Calculated properties

| formula | case | functional | remark | vacuum level (VL) shift due to the adsorbate, referenced to the adsorbate-free surface [eV] |
|---|---|---|---|---|
| α-cristobalite SiO2(101) with 4.9 F per nm² | adsorbed atomic O, coverage 0.61 per nm² | r2SCAN on r2SCAN+rVV10 geometries | a bond of the surface opens | 0.04 |
| Si(100)-(2×1), with one OH and one H on each dimer, and every OH on the same side of the row | intact adsorbed AlMe2(OiPr), coverage 0.85 per nm² | r2SCAN on r2SCAN+rVV10 geometries | - | 0.33 |
| hydroxylated m-HfO2(-111) with terminal and bridging OH coverages of 2.3 and 2.3 nm⁻² | reacted HCOOH (split into CHO2 (on Hf) and H (on O)), coverage 0.76 per nm² | r2SCAN on r2SCAN+rVV10 geometries | other products may be lower | -0.41 |